Computed values

Formula	Space group	Case	Functional	Formation energy per atom [eV atom⁻¹]	measured
Cu0.25Ag0.75AlTe2	I-42d	random alloy	r2SCAN+rVV10	-0.4	-
GdGa0.25Sc0.75O3	Pnma, #62	random mixed crystal	r2SCAN	-3.6	-
In0.927La0.073P	F-43m, #216	random mixed crystal	r2SCAN+rVV10	-0.4	-
chalcopyrite copper aluminium disulphide	-	-	r2SCAN	-1.0	-
As2LaNi2	P4/nmm, #129	-	r2SCAN	-0.9	-
Mg0.75Mn0.25Se	F-43m, #216	random mixed crystal	r2SCAN+rVV10	-1.3	-
cadmium dichloride	P-3m1, #164	-	r2SCAN+rVV10	-1.4	CdCl2 (C19, R-3m): formation enthalpy -391.5 kJ/mol (298.15 K)
Ir0.492Cu0.508	Fm-3m, #225	random mixed crystal	r2SCAN	0.1	-